First-principles data

When the reaction Zn-O + HCl → Zn-Cl + H-O of one molecule with one Zn-O bond in amorphous Zn2SiO4 (at one 2 Å bond picked as typical, with the attacked Zn bonded to 5 O, and the leaving O to 4 Zn at angles of 87°, 119° and 126° to the bond) is calculated with PBE0-D3(BJ) on r²SCAN+rVV10 geometries (remark: a learned potential made the glass), the calculated supercell bandgap at the Γ point prior to insertion of the molecule is 4.85 eV. We ran PBE0-D3(BJ) on r²SCAN+rVV10 geometries on the reaction Zr-O + HBr → Zr-Br + H-O of one molecule with one Zr-O bond in amorphous Zr2Al2O7 (at one 2.19 Å bond picked as typical, with the attacked Zr bonded to 7 O, and the leaving O to 1 Al and 3 Zr at angles of 101°, 105° and 114° to the bond) (remark: a learned potential made the glass) and found that its calculated supercell bandgap at the Γ point prior to insertion of the molecule is 6.10 eV and its calculated Γ–Γ gap of the periodic cell at the reactant-complex geometry is 5.62 eV. When the reaction Si-O + NH3 → Si-NH2 + H-O of one molecule with one Si-O bond in borosilicate glass with an atomic ratio B:Si = 4:15 (modeled as Si30B8O72) (for one representative 1.61 Å Si–O bond, attacked Si coordinated by 4 O, leaving O by 2 Si, Si–O–Si angle 148°) is calculated with PBE0-D3(BJ) on r²SCAN+rVV10 geometries (remark: the glass is a bond-switching model), the calculated supercell bandgap at the Γ point prior to insertion of the molecule is 8.24 eV, the calculated Γ–Γ gap of the periodic cell at the reactant-complex geometry is 6.56 eV, the calculated electronic gap of the cell at k = 0 in the transition state (TS) is 7.11 eV and the calculated supercell band gap at Γ in the product state is 7.44 eV. We ran PBE0-D3(BJ) on r²SCAN+rVV10 geometries on the reaction Si-Si + CH3OH → Si-OCH3 + H-Si of one molecule with one Si-Si bond in hydrogenated amorphous silicon carbide (a-SiC:H, 42 at.% H, Si40C44H60 cell) (for a typical Si–Si bond of 2.38 Å, with 3 C and 1 Si neighbors on the attacked atom and 3 C and 1 Si on the leaving atom, whose other bonds make angles of 97°, 109° and 115° with this bond) (remark: the glass is a bond-switching model) and found that its calculated supercell bandgap at the Γ point prior to insertion of the molecule is 4.67 eV, its calculated Γ–Γ gap of the periodic cell at the reactant-complex geometry is 4.67 eV, its calculated electronic gap of the cell at k = 0 in the transition state (TS) is 4.14 eV and its calculated supercell band gap at Γ in the product state is 4.69 eV.